When AgSn$_4$ (C2/m) is calculated with DFT (LDA), the DOS within ~0.4 eV of E$_F$ is 0.423 states/eV per atom.
We ran hybrid DFT (HSE06) on Ge substituting for Si in Y2Cr2CSi2 (C2/m) (1 in 8) and found that its DOS within ~0.4 eV of E$_F$ is 0.277 states/eV per atom.
We ran TASK on Pt$_{10}$PbGeP$_2$ (I4/mmm) and found that its DOS within ~0.4 eV of E$_F$ is 0.361 states/eV per atom.
When ordered LaPt$_2$Ga$_{1.5}$Al$_{0.5}$ (P$\bar{4}$m2) is calculated with DFT (r2SCAN), the DOS within ~0.4 eV of E$_F$ is 0.635 states/eV per atom.
When La2SbTe3 (P4/nmm) is calculated with DFT (LDA) (remark: doubtful), the DOS within ~0.4 eV of E$_F$ is 0.255 states/eV per atom.
We ran r2SCAN+SOC on a La$_\text{Sr}$ center (next to 6 Ba and 8 Sr) in Ba$_3$Sr$_4$ (I4/mmm) (on 1 of 20 sublattice sites) and found that its DOS within ~0.4 eV of E$_F$ is 1.429 states/eV per atom.
We ran DFT (r2SCAN) on V$_6$MnRu (Amm2) and found that its DOS within ~0.4 eV of E$_F$ is 0.862 states/eV per atom.
We ran DFT (r2SCAN) on a neutral In vacancy in SrCa2In2Ge (Cmcm) (36-atom cell) and found that its DOS within ~0.4 eV of E$_F$ is 0.454 states/eV per atom.
When CaYPd$_6$ (P$\bar{6}$m2) is calculated with rev-vdW-DF2, the DOS within ~0.4 eV of E$_F$ is 0.756 states/eV per atom.
We ran optPBE-vdW on ordered Hf$_{0.25}$Ti$_{0.75}$Se$_2$ (P$\bar{3}$m1) and found that its DOS within ~0.4 eV of E$_F$ is 0.323 states/eV per atom and its E$_{mix}$ (ref. HfSe$_2$ and TiSe$_2$, both P$\bar{3}$m1) is 11.49 meV/atom.
We ran hybrid DFT (HSE06) on Yb5Cu2Cd (I4/mcm) and found that its DOS within ~0.4 eV of E$_F$ is 0.486 states/eV per atom.
When Zr$_2$InN (P6$_3$/mmc) is calculated with SCAN+rVV10, the DOS within ~0.4 eV of E$_F$ is 0.389 states/eV per atom.
When Nb2RhAl3 (P63/mmc) is calculated with DFT (PBEsol), the DOS within ~0.4 eV of E$_F$ is 0.568 states/eV per atom, the arithmetic mean of the Voigt and Reuss shear moduli is 100.5 GPa, the Young's modulus E in the Hill approximation is 252.9 GPa, the single-crystal elastic constant C11 is 301.7 GPa, the single-crystal elastic constant C12 is 87.37 GPa and the single-crystal elastic constant C13 is 123.6 GPa.
When Mg$_3$ZrIr$_4$ (P4/mmm) is calculated with HSE12s, the DOS within ~0.4 eV of E$_F$ is 0.285 states/eV per atom.
We ran r2SCAN+rVV10 on 1T-PtSe$_2$ and found that its DOS within ~0.4 eV of E$_F$ is 0.261 states/eV per atom.
When Si$_3$GeSn$_2$ (P3m1) is calculated with optPBE-vdW, the DOS within ~0.4 eV of E$_F$ is 0.186 states/eV per atom.
We ran DFT (LDA) on a neutral Va$_\text{Cu}$ center in Cu$_2$Ni$_3$Ge$_2$ (R$\bar{3}$m) (28-atom host supercell) and found that its DOS within ~0.4 eV of E$_F$ is 0.518 states/eV per atom.
We ran SOGGA on a S$_\text{C}$ center in Co$_3$GaC (Pm$\bar{3}$m) (on 1 of 7 sublattice sites) and found that its DOS within ~0.4 eV of E$_F$ is 0.892 states/eV per atom.
When a Mn$_\text{Cu}$ center (next to 10 Cu and 2 Ge) in Cu$_8$Ge (I4/mmm) (on 1 of 24 sublattice sites) is calculated with DFT (PBEsol), the DOS within ~0.4 eV of E$_F$ is 0.365 states/eV per atom, the DOS spin polarization near E$_F$ is -8.84 %, the total spin moment per cell is 3.495 μB and the highest spin magnetic moment among all atomic sites is 3.252 μB.
We ran DFT (r2SCAN) on a neutral Va$_\text{Pt}$ center (8-fold site) in Sc$_4$Pt$_3$Ga (R$\bar{3}$m) (32-atom host supercell) and found that its DOS within ~0.4 eV of E$_F$ is 0.565 states/eV per atom.
When ordered ScHf$_{1.5}$Zr$_{0.5}$Al$_3$ (Imm2) is calculated with DFT (r2SCAN), the DOS within ~0.4 eV of E$_F$ is 0.702 states/eV per atom and the E$_{mix}$ (ref. ScZr$_2$Al$_3$ and ScHf$_2$Al$_3$, both Imma) is 2.942 meV/atom.
When a neutral Al$_\text{Co}$ center in TaCoAl$_2$ (P4/mmm) (32-atom host supercell) is calculated with DFT (PBEsol), the DOS within ~0.4 eV of E$_F$ is 0.441 states/eV per atom, the DOS spin polarization near E$_F$ is 1.47 %, the total spin moment per cell is 0.821 μB and the highest spin magnetic moment among all atomic sites is 0.208 μB.
We ran BEEF-vdW on a neutral Pd$_\text{Ca}$ center in Ca$_2$PdNi$_3$As$_4$ (P$\bar{4}$m2) (30-atom host supercell) and found that its DOS within ~0.4 eV of E$_F$ is 0.575 states/eV per atom.
We ran PBEsol+D3(BJ) on a Mg$_\text{Sn}$ center in Au$_3$SnSb$_2$ (I4/mmm) (on 1 of 5 sublattice sites) and found that its DOS within ~0.4 eV of E$_F$ is 0.423 states/eV per atom.